Calculated properties

[r²SCAN] Al5Pt4La2 [#69]: field gradient Vzz (Pt) = -11.7 ×10²¹ V/m², field gradient's asymmetry (Pt) = 0.73
[r2SCAN+rVV10 with HSE06 band edges] tetragonal TiAl(110) contact on tetragonal Pb2ZrTiO6(110) [perovskite (100)] (remark: this method failed a lab check: a barrier's change between two metals on one substrate): electron barrier = -0.09 eV, hole barrier = 3.20 eV
[r2SCAN with HSE06 band edges] BaSiO3 [R-3m], interstitial Si, in the growth that favours it most (remark: further charges may be stable): formation energy with Fermi level in mid gap = 2.84 eV
[r2SCAN+rVV10 with HSE06 band edges] Sb(0001)/LiTaO3(11−20) interface: electron barrier = 2.21 eV
[r²SCAN] Ba3TiIr2O9 [P63/mmc], 193Ir Mössbauer spectrum: quadrupole splitting (Ir) = 1.34 mm/s, field gradient Vzz (Ir) = 8.69 ×10²¹ V/m², field gradient's asymmetry (Ir) = 0.00
[r2SCAN with HSE06 band edges] rhombohedral LaGaO3 [R-3c], Mg on Ga's site, in the growth that favours it most: formation energy with Fermi level in mid gap = -0.56 eV
[r2SCAN + SOC] FeCsS2 [#71]: orbital moments (spins along c, Fe) = 0.033 μB, orbital moments (spins along a, Fe) = 0.035 μB
[r2SCAN with HSE06 band edges] TiHfO4 [#88], interstitial titanium, optimal growth conditions for forming the defect (remark: further charges may be stable): formation energy with Fermi level in mid gap = -1.47 eV
[r2SCAN + SOC] Ru2FeMgC [#123]: orbital moments (spins along c, Fe) = 0.065 μB, orbital moments (spins along c, C) = 0.001 μB, orbital moments (spins along a, C) = -0.003 μB
[r²SCAN] Pd2Y4O [#139]: energy above hull = 95 meV/atom, cohesive energy = 5.29 eV/atom, states at Fermi level = 0.47 per eV per atom, unenhanced Sommerfeld coefficient = 7.84 mJ/(mol K²), density = 6.27 g/cm³
[r²SCAN] AuFeY2 [#123], 197Au nuclear gamma resonance (NGR) spectrum: quadrupole splitting (Au) = -1.95 mm/s, field gradient Vzz (Au) = -18.4 ×10²¹ V/m², field gradient's asymmetry (Au) = 0.00
[r2SCAN+rVV10] KOsONCl5 [P21/m]: quadrupole coupling size (Os) = 573 MHz, highest NQR line (Os) = 287 MHz
[r²SCAN] LaFe2SiP [I4mm] (remark: With all its spins parallel, the crystal lies 71 meV per spin above this order in r2SCAN, which is far less than in the model. So its spins don't follow the model, and none of these values can be relied on): Neel temperature = 323 K
[r2SCAN + SOC] Pt2RhFe [#123]: orbital moments (spins along c, Rh) = 0.056 μB, orbital moments (spins along c, Pt) = 0.057 μB, orbital moments (spins along a, Fe) = 0.072 μB, orbital moments (spins along a, Rh) = 0.042 μB, orbital moments (spins along a, Pt) = 0.059 μB
[r2SCAN with HSE06 band edges] chalcopyrite-type SnZnP2, substitutional manganese impurity at the tin site, optimal growth conditions for forming the defect: formation energy with Fermi level in mid gap = 1.10 eV
[HSE06 + SOC] In2CuPSe2 [#119], p-type conduction: Seebeck coefficient at 900 K (doping 1e+18 per cm³) = 416 μV/K, Seebeck coefficient at 900 K (doping 1e+19 per cm³) = 489 μV/K, Seebeck coefficient at 900 K (doping 1e+20 per cm³) = 300 μV/K, Seebeck coefficient at 900 K (doping 1e+21 per cm³) = 136 μV/K